{"compound": "[Fe(C6H5O7)(H2O)3] dissolved in water", "system": "octahedral, sextet, ligand bound by 1 alcohol O and 2 carboxyl O, protonated at carboxyl O; ligand, in any protonation state: citrate", "method": "B3LYP-D4/C-PCM with no outer waters", "bond length from Fe to the ligand's alcohol O [Å]": 1.906, "min. Fe–O bond length (ligand carboxyl O) [Å]": 1.975, "d_max(Fe–O_carboxyl) [Å]": 2.012, "length of the shortest Fe–OH₂ bond [Å]": 2.114, "longest Fe–OH2 bond length [Å]": 2.141}
{"compound": "aqueous-phase [Fe(C2H6NO)(H2O)4]2+", "system": "octahedral, sextet, ligand bound by 1 alcohol O and 1 amine N; ligand, in any protonation state: ethanolamine", "method": "B3LYP-D4/C-PCM with no outer waters", "bond length from Fe to the ligand's alcohol O [Å]": 1.847, "r(Fe–N_amine) [Å]": 2.156, "length of the shortest Fe–OH₂ bond [Å]": 2.102, "longest Fe–OH2 bond length [Å]": 2.152}